| crystal | symmetry | functional | remark | result |
|---|---|---|---|---|
| IrRuPt2O8 | Immm, #71 | DFT-LDA | - | density of states within about 0.4 eV of the Fermi energy 0.563 states/eV per atom; DOS spin polarization near E_F 1.59 %; largest atomic spin magnetic moment 0.143 μ_B |
| NbIr | P4/mmm, #123 | HSE12s | - | density of states within about 0.4 eV of the Fermi energy 0.654 states/eV per atom |
| La2SbSe | C2/m | mBEEF | - | density of states within about 0.4 eV of the Fermi energy 0.503 states/eV per atom |
| In5P2N2Sb | Cm | mTASK | - | density of states within about 0.4 eV of the Fermi energy 0.073 states/eV per atom |
| InBiSe4 | P2/c, #13 | r2SCAN meta-GGA | - | density of states within about 0.4 eV of the Fermi energy 0.095 states/eV per atom |
| ordered Zr0.5Ti2.5O | Imm2, #44 | DFT (PBEsol) | doubtful: the cells may differ in a second way, such as a distortion that only some of them made, so their differences needn't come from the stated change | density of states within about 0.4 eV of the Fermi energy 0.603 states/eV per atom; Voigt–Reuss–Hill shear modulus 88.45 GPa; aggregate Young's modulus Y (VRH) 223.8 GPa; maximum zone-centre phonon frequency ω_max of the modelled cell 617.4 cm-1 |
| Mn3InC | Pm-3m, #221 | DFT (PBEsol) | - | density of states within about 0.4 eV of the Fermi energy 0.935 states/eV per atom; DOS spin polarization near E_F -29.70 %; largest atomic spin magnetic moment 1.350 μ_B |
| Ti4MoWC4 | Pm, #6 | DFT (PBEsol) | - | density of states within about 0.4 eV of the Fermi energy 0.447 states/eV per atom; Voigt–Reuss–Hill shear modulus 129.9 GPa; aggregate Young's modulus Y (VRH) 330.9 GPa; maximum zone-centre phonon frequency ω_max of the modelled cell 708.5 cm-1; alloy formation enthalpy from the R3m parent compounds Ti2WC2 and Ti2MoC2 -0.595 meV atom⁻¹; Hill-averaged Poisson ratio 0.273 |